SrSiAs2 (I-42d); hybrid DFT (HSE06); clamped-ion dielectric permittivity ε(∞) 9.32; refractive index n 3.05; birefringence δ 0.224; reflectivity below the band gap 0.257; electronic polarizability 17.6 Å³ per formula unit
α-P3N5 (C2/c, #15); hybrid DFT (HSE06); clamped-ion dielectric permittivity ε(∞) 3.66; refractive index n 1.91; birefringence δ 0.117; reflectivity below the band gap 0.098; electronic polarizability 11.1 Å³ per formula unit
monoclinic Sr3Al2P4 (strontium aluminum phosphide) (C2/c, #15); DFT (r2SCAN); clamped-ion dielectric permittivity ε(∞) 7.29; ionic dielectric constant 7.63; refractive index n 2.70; birefringence δ 0.119; reflectivity below the band gap 0.211; electronic polarizability 36.3 Å³ per formula unit
trigonal Sr3MgNb2O9 (strontium magnesium niobium oxide) (P-3m1, #164); DFT (r2SCAN) (remark: has imaginary modes); clamped-ion dielectric permittivity ε(∞) 4.25; refractive index n 2.06; birefringence δ 0.035; reflectivity below the band gap 0.120; electronic polarizability 23.9 Å³ per formula unit; highest polar LO phonon frequency 856 1/cm